a PtNiGe2(010) slab (Pmc2_1) (6.0 Å film) was studied in DFT (PBEsol), where its mean nearest-neighbor separation equals 2.390 angstrom, its film thickness (nucleus to nucleus) equals 4.497 angstrom and its separation of the closest pair of atoms equals 2.372 angstrom.
a NiIrGe(001) slab (P4/nmm) (12.2 Å film) was studied in DFT (PBEsol), where its mean nearest-neighbor separation equals 2.437 angstrom, its film thickness (nucleus to nucleus) equals 9.841 angstrom and its separation of the closest pair of atoms equals 2.381 angstrom.
Within DFT (PBE), a Be(11-20) slab (P6_3/mmc) (13.6 Å film) is found to have a mean nearest-neighbor separation of 2.183 angstrom, a film thickness (nucleus to nucleus) of 12.27 angstrom and a separation of the closest pair of atoms of 2.157 angstrom.
Within DFT (PBEsol), the (010) surface of AuCuSn2 (Pnnm) (10.9 Å film) is found to have a mean nearest-neighbor separation of 2.647 angstrom, a film thickness (nucleus to nucleus) of 9.345 angstrom and a separation of the closest pair of atoms of 2.602 angstrom.